{"compound": "the aqueous cleavage of the Si-F bond of Si(OH)3-F by OH⁻", "system": "1 further explicit water, etchant at 1 mol/L, associative path", "method": "DLPNO-CCSD(T)/CBS//B3LYP-D4 plus ωB97M-V/SMD solvation", "remark": "this method missed its lab check; with so few waters the separated reactants lie too high, so the etchant seems too reactive", "free energy of the pre-reaction complex with respect to the isolated reactants at 25 °C [kJ mol⁻¹]": -40.8, "ΔG at 25 °C from the separated reactants to the first transition state (Si–O bond formation with hydrogen transfer) [kJ mol⁻¹]": 7.9, "free energy of the adduct intermediate relative to the isolated reactants at 25 °C [kJ mol⁻¹]": -49.0, "relative free energy of TS2 at 25 °C (Si-F cleavage, separated reactants taken as zero) [kJ mol⁻¹]": -33.4, "G(product complex) − G(separated reactants) at 25 °C [kJ mol⁻¹]": -49.3}
{"compound": "aqueous oxidation of the Si-H bond of SiH3-H by peracetic acid with HF", "system": "one-step oxidation by 1 molar preassociated etchant with 3 added explicit waters", "method": "LC-ωPBE-D3(BJ)/SMD//B3LYP-D4", "remark": "this method missed its lab check", "free energy of the pre-reaction complex with respect to the isolated reactants at 25 °C [kJ mol⁻¹]": 20.8, "free energy barrier from the separated reactants at 25 °C for forming Si–O and H–O bonds and breaking Si–H and O–O bonds with transfer of 4 H [kJ mol⁻¹]": 154.0, "G(product complex) − G(separated reactants) at 25 °C [kJ mol⁻¹]": -406.1}